Calculated properties

compound & space group & system & theory & mean NN distance [Å] & z_max − z_min of the slab's atomic positions [Å] & smallest interatomic separation [Å] \\
\hline
MgLaCu2Ga2(11-20) surface & P-3m1 & film 8.5 angstroms in thickness & r2SCAN meta-GGA & 2.606 & 6.470 & 2.416 \\
La2RuAlO6 & R-3 & (11-20) surface, 11.1 Å film & r2SCAN meta-GGA & 1.989 & 10.51 & 1.800 \\
ScTi2Ga4 & I4/mmm & (101) surface, 8.3 Å film & r2SCAN meta-GGA & 2.641 & 6.552 & 2.591 \\
Ca2SnS4(1 0 0) surface & Pbam & film 14.1 angstroms in thickness & HSE06 hybrid DFT & 2.603 & 13.75 & 2.421 \\
CoCu2Al4(0 1 0) surface & Cm & film 5.5 angstroms in thickness & DFT (PBEsol) & 2.419 & 4.200 & 2.325 \\
Sc2InGa2N5 & C2/m & (010) surface, 9.0 Å film & r2SCAN meta-GGA & 2.113 & 6.886 & 2.059 \\
Ti3Se4(1 1 0) surface & C2/m & film 13.3 angstroms in thickness & r2SCAN meta-GGA & 2.497 & 13.00 & 2.397 \\
ScCoGe(10-10) surface & P-62m & film 22.0 angstroms in thickness & DFT (PBEsol) & 2.505 & 20.91 & 2.346 \\
Y5S6(0 1 0) surface & C2/m & film 11.5 angstroms in thickness & r2SCAN meta-GGA & 2.703 & 9.998 & 2.651 \\
Ti2Nb5Mo(1 0 0) surface & I4/mmm & film 9.1 angstroms in thickness & r2SCAN meta-GGA & 2.703 & 6.894 & 2.658 \\
BaCaZnIn(1 1 0) surface & F-43m & film 13.9 angstroms in thickness & DFT (PBEsol) & 3.238 & 11.73 & 3.144 \\
zinc-blende cadmium(II) selenide(1 1 0) surface & - & film 8.6 angstroms in thickness & r2SCAN meta-GGA & 2.605 & 6.934 & 2.596 \\